Simulation summary

Crystal	Space group	System	Theory	Remark	Surface energy per unit area [J m-2]
triclinic Cd8 Cu1 Sb15	P1, #1	(210) slab	r2SCAN+rVV10	perhaps lowered by a distortion	0.47
rhombohedral In4 O9 Sr3	R32, #155	(011̄5) slab	r²SCAN	-	1.05
monoclinic Cs3 H1 Te2	P2₁/c, #14	(102̄) slab	r2SCAN+rVV10	-	0.23
cubic Cu3 Sb4 Y3	I4̄3d, #220	(310) slab	r2SCAN+rVV10	-	1.25
Nd2Rh4In3	Cmce	(041) surface	r²SCAN	-	1.38
CdRh2O4	Fd-3m	(100) surface	r²SCAN	-	1.66
monoclinic As3 Eu2 Zn2	C2/m, #12	(101̄) slab	r2SCAN+rVV10	-	0.68
Sc16Co24NiIr7	C2/m	(10-1) surface	r²SCAN	-	2.08
rhombohedral Ga3 N1 O3	R3̄m, #166	(011̄2) slab	r²SCAN	may be polar	1.79
orthorhombic Pt10 Zr7	Cmce, #64	(221) slab	r²SCAN	-	1.93
orthorhombic NdFeO₃	-	(121) slab	r²SCAN	-	1.22
rhombohedral N9 Sb1	R3̄, #148	(011̄2) slab	r2SCAN+rVV10	-	0.21
orthorhombic Ga1 Ir3 La6	Amm2, #38	(100) slab	r²SCAN	-	0.69
tetragonal Cr1 Ir2 V1	P4/mmm, #123	(111) slab	r²SCAN	-	2.36
tetragonal ordered Cd₀.₅Zn₀.₅SnAs₂	I4̄, #82	(121) slab	r2SCAN+rVV10	-	0.77
monoclinic SrAl₂O₄	-	(011) slab	r2SCAN+rVV10	-	1.59
monoclinic Bi4 In1 S7	Cm, #8	(001) slab	r2SCAN+rVV10	-	0.30
Nb2IrB2	Pnnm	(110) surface	r²SCAN	-	3.03
La2IrPd3Ge4	P-4m2	(001) surface	r²SCAN	-	1.17
Cd11Pd(CN2)12	C2/m	(101) surface	r²SCAN	-	0.37
orthorhombic Li1 Sn3 Te4	Cmmm, #65	(221) slab	r2SCAN+rVV10	-	0.39
TaNb2Au	Cmmm	(001) surface	r²SCAN	-	1.68
NaBiSe2	R-3m	(10-17) surface	r²SCAN	-	0.34
monoclinic Cu₂SiS₃	Cc, #9	(021) slab	r2SCAN+rVV10	may be polar	0.71